Computed values

compound, symmetry, case, functional, computed energy gap between occupied and unoccupied states [eV]
Mg₂Cd₄S₃Se₃, P2/m, "As-for-Se substitution (AsSe) (next to 2 Cd and 4 Mg), substitution level 1/6", HSE03, 0.000